Simulation summary

orthorhombic ordered BeSe₀.₂₅S₀.₇₅ [Amm2, no. 38] by TM => enthalpy of formation -1.0 eV atom⁻¹
cubic Sr₃CaSO₃ [Pm3̄m, no. 221] by rSCAN => enthalpy of formation -2.6 eV atom⁻¹
K2GaYO4 [P2/m] by MACE-MPA-0 (machine-learned potential) => enthalpy of formation -2.3 eV atom⁻¹
triclinic ordered ZnSi₀.₅Ge₀.₅P₀.₅As₁.₅ [P1, no. 1] by HSE06 hybrid DFT => enthalpy of formation -0.3 eV atom⁻¹
cubic LiMgIrSn [F4̄3m, no. 216] by DFT-LDA => enthalpy of formation -0.5 eV atom⁻¹
tetragonal Sc₄Zr₂In₂ON [I4/mmm, no. 139] by r2SCAN meta-GGA => enthalpy of formation -1.3 eV atom⁻¹
tetragonal HfPtCuSi₂ [I4̄m2, no. 119] by r2SCAN meta-GGA => enthalpy of formation -0.7 eV atom⁻¹
monoclinic Cd₃Al₃SbAs₂Se₃ [Cm, no. 8] by AM05 (remark: doubtful: it includes the strain energy of another functional's geometry) => enthalpy of formation -0.5 eV atom⁻¹
monoclinic Sr₂Ca₂Mg₂P₂BiSb [Cm, no. 8] by PET-OMAD-S (machine-learned potential) => enthalpy of formation -1.0 eV atom⁻¹
orthorhombic B₂NP [Pmn2₁, no. 31] by optPBE-vdW => enthalpy of formation -0.4 eV atom⁻¹
rhombohedral ZnAlSbTe [R3m, no. 160] by DFT (PBEsol) => enthalpy of formation -0.3 eV atom⁻¹
RbIrSe2 [R-3m] by PET-OMat-S+D3(BJ) (machine-learned potential) => enthalpy of formation -0.6 eV atom⁻¹
orthorhombic Sr₂YScPt₄Zn₂ [C222, no. 21] by AM05 => enthalpy of formation -0.8 eV atom⁻¹
monoclinic ordered Hf₀.₅Zr₀.₅SnS₄ [Cm, no. 8] by optB88-vdW (remark: doubtful: it includes the strain energy of another functional's geometry) => enthalpy of formation -1.1 eV atom⁻¹
MgZnO2 [Pmc21] by r2SCAN+D3(BJ)-ATM => enthalpy of formation -2.3 eV atom⁻¹
ZnCd3Te4 [R3m] by DFT (PBEsol) => enthalpy of formation -0.4 eV atom⁻¹
Hg2Cd4SeTe5 [P3m1] by SOGGA => enthalpy of formation -0.3 eV atom⁻¹
hexagonal FrLuO₂ [P6₃/mmc, no. 194] by r2SCAN meta-GGA => enthalpy of formation -2.8 eV atom⁻¹
tetragonal Mn₃Pt₂ [P4/mmm, no. 123] by PET-OMat-S (machine-learned potential) (remark: not the ground state) => enthalpy of formation -0.3 eV atom⁻¹
BP [P63/mmc] by vdW-DF3-opt2 => enthalpy of formation 0.7 eV atom⁻¹; vs measured: BP (cubic, F-43m): formation enthalpy = -27.6 kcal/mol (298 K)
trigonal Sb₃GaP₄ [P3m1, no. 156] by MACE-MPA-0 (machine-learned potential) => enthalpy of formation 0.0 eV atom⁻¹
monoclinic ScBr₂I [C2/m, no. 12] by r2SCAN+D3(BJ) => enthalpy of formation -2.0 eV atom⁻¹
La3As2Sb [P-3m1] by vdW-DF3-opt2 => enthalpy of formation -1.5 eV atom⁻¹
tetragonal LaAuGa₂Al₄ [P4/mmm, no. 123] by PET-MAD-S 1.6 (machine-learned potential) => enthalpy of formation -0.5 eV atom⁻¹
cubic Ag₂In [Fd3̄m, no. 227] by r2SCAN meta-GGA => enthalpy of formation 0.0 eV atom⁻¹
Ca2GeSiN4 [I-4] by LDA+SOC (remark: doubtful: it includes the strain energy of another functional's geometry) => enthalpy of formation -1.3 eV atom⁻¹
tetragonal NdFeSi₃ [I4mm, no. 107] by DFT (PBEsol) => enthalpy of formation -0.7 eV atom⁻¹
triclinic Sr₂Sc₂Si₂PN₅ [P1, no. 1] by vdW-DF2 (remark: doubtful: it includes the strain energy of another functional's geometry) => enthalpy of formation -1.4 eV atom⁻¹
trigonal Mg₂B [P3̄m1, no. 164] by PET-OMat-S (machine-learned potential) => enthalpy of formation -0.1 eV atom⁻¹
cubic V₃Al [Pm3̄n, no. 223] by MACE-MPA-0 (machine-learned potential) => enthalpy of formation -0.1 eV atom⁻¹
orthorhombic ordered Sn₀.₁Ge₀.₉ [Imm2, no. 44] by r2SCAN-L (remark: doubtful: it includes the strain energy of another functional's geometry) => enthalpy of formation 0.0 eV atom⁻¹
tetragonal CaAg₂SnSe₄ [I4̄, no. 82] by r2SCAN+D3(BJ) (remark: doubtful: it includes the strain energy of another functional's geometry) => enthalpy of formation -0.7 eV atom⁻¹